r2SCAN + harmonic transition-state theory run on O vacancy near the amorphous HfO2/amorphous In3GaZn2O8 interface, 5.1 Å into the amorphous HfO2 from interface 1, total charge +1, reaction: H in the O vacancy → the vacancy + H on a nearby anion (remark: one path at one site in one model; may include a change elsewhere in the stack; a lower spin state wasn't relaxed; only H's modes are counted; no tunnelling; not checked against measurements) finished: deuterium kinetic isotope effect (kH/kD) on the forward rate constant at 125 °C = 1.7, deuterium kinetic isotope effect (kH/kD) on the forward rate constant at 400 °C = 1.5
r2SCAN + harmonic transition-state theory run on O₂Si≡Si• centre near the SiO2/Si(001) interface, model 2, 0.9 Å into the amorphous SiO2 from interface 1, total charge 0, reaction: Si-H → bare Si + H on a nearby anion (remark: one path at one site in one model; a route with other bond changes is lower; only H's modes are counted; no tunnelling; the same calculation in HSE06 missed its lab check) finished: deuterium kinetic isotope effect (kH/kD) on the forward rate constant at 125 °C = 2.1, deuterium kinetic isotope effect (kH/kD) on the forward rate constant at 400 °C = 1.7, hydrogen-to-deuterium isotope effect on the backward reaction rate at 125 °C = 4.0, hydrogen-to-deuterium isotope effect on the backward reaction rate at 400 °C = 2.5